We ran r²SCAN+rVV10 on the reaction N-H* + SiH2Cl2 → N-SiH2Cl* + HCl (first ligand exchange) on NH₂/H-terminated Si(100)-(2×1), one of each per dimer, with all NH₂ groups on the same side of the dimer row (1.18 nm² surface cell) (remark: this method missed its lab check on barriers; a barrierless path may exist; a lower path may exist; the saddle covers only part of the step) and found that its energy barrier measured from an intermediate is 0.20 eV, its saddle-point energy relative to the separated reactants is -0.18 eV and its energetic span δE, max(Ej − Ei) with state j after state i, desorption included is 0.50 eV. We ran optB88-vdW//r²SCAN+rVV10 on the reaction C3H9Si* + H2O → C3H10OSi + H* at a full inhibitor layer of (dimethylamino)trimethylsilane (bound by SiMe3(NMe2) + H* → SiC3H9* + C2H7N; 2.5 per nm²) on amorphous HfO₂ with 6.7 OH/nm² (1.19 nm² supercell) (remark: r2SCAN+rVV10 missed its lab check on layers' densities and losses; a higher saddle may lie on the way; one patch of a glass that a learned potential made) and found that its Ea from the adsorbed state is 1.83 eV and its ETS − E(separated reactants) is 0.88 eV. When the reaction N-H* + Mo(NtBu)2(NMe2)2 → N-Mo(NtBu)2(NMe2)* + HNMe2 (Mo(NtBu)2(NMe2)2 = bis(tert-butylimido)bis(dimethylamido)molybdenum) at a full inhibitor layer of acetylacetone (enol) (bound by Hacac + NH2* → C5H7O2* + NH3; 3.4 per nm²) on non-crystalline Si₃N₄ with 4.3 surface NH₂ and 4.3 surface NH per square nanometer (1.16 nm² supercell) is calculated with r²SCAN+rVV10 (remark: not checked against measurements; crowded by its periodic images; from a constrained structure, not a true saddle; its edge-sharing tetrahedra may be unusually reactive; one patch of a glass that a learned potential made; the slab has a lower form), the Ea from the adsorbed state is 7.29 eV. We ran r²SCAN+rVV10 on the etch step (*O)2Si(CH3)2 + HF(g) → (*O)SiF(CH3)2 + *OH (HF breaking the Si-O back bond) on a-SiO₂ with a surface Si-CH₃ concentration of 4.1 × 10¹⁴ cm⁻² (Si site with initial bond lengths Si-O 1.64, 1.65 Å and Si-C 1.84, 1.85 Å, breaking the 1.65 Å bond, 1.45 nm² cell) (remark: this method missed its lab check on barriers; may include the release of crowding strain; one patch of a glass that a learned potential made; one site of one small amorphous model) and found that its energy barrier from the adsorbed reactants to the transition state is 1.29 eV, its relative TS energy (separated reactants = 0) is 0.85 eV and its ΔE‡_rev is 1.18 eV. We ran rev-vdW-DF2//r²SCAN+rVV10 on the reaction SiH2CH3* + H* → SiH2* + CH4(g) (elimination from an adsorbed fragment; the group's CH3 leaves with the other site's H) at the two atoms of one dimer (Ge-SiH2CH3 and Ge-H) on otherwise H-passivated Si(001)-2×1 surface (2.36 nm² surface cell) (remark: not checked against measurements) and found that its forward reaction barrier, Ea,fwd is 2.36 eV. We ran RPBE//r²SCAN+rVV10 on the reaction AcOH → OAc* + H* (by O-H scission, with further changes of bonds; AcOH = acetic acid) on clean C54-TiSi₂(001) surface (1.57 nm² supercell) (remark: r2SCAN+rVV10 missed its lab check on barriers; includes a rearrangement of the surface; its electronic state is in doubt; other bonds change too; the slab has a lower form) and found that its Ea from the adsorbed state is 0.88 eV. When the reaction O-H* + PH2(tBu) → O-PH(tBu)* + H2 (PH2(tBu) = (tert-butyl)phosphine) on amorphous Al₂O₃ with 7.2 OH/nm² (1.11 nm² supercell) is calculated with ωB97M-V//r²SCAN+rVV10 (remark: r2SCAN+rVV10 missed its lab check on barriers; a lower path may exist; one patch of a glass that a learned potential made; the slab has a lower form), the Ea from the adsorbed state is 2.72 eV and the ETS − E(separated reactants) is 1.77 eV. When the reaction B(C2H5)3(g) → B(C2H5)2* + C2H5* (dissociative adsorption; B(C2H5)2 goes to the N atom and C2H5 to the In atom) at two bonded surface atoms (bare In and bare N) on clean InN(10-10) (1.61 nm² cell) is calculated with r²SCAN+rVV10 (remark: this method missed its lab check on barriers), the activation barrier from the adsorbed state is 0.30 eV, the saddle-point energy relative to the separated reactants is -1.57 eV and the backward reaction barrier is 1.33 eV.